With r2SCAN, we obtain for Zr diffusing along the Σ11 (113)[1-10] STGB of fcc Rh (remark: this method missed its lab check) a vacancy-mediated migration barrier of substitutional Zr on Rh sites along [1-10], as an Zr–vacancy pair of 1.65 eV and a vacancy-mediated migration barrier of substitutional Zr on Rh sites along [33-2], as an Zr–vacancy pair of 2.39 eV.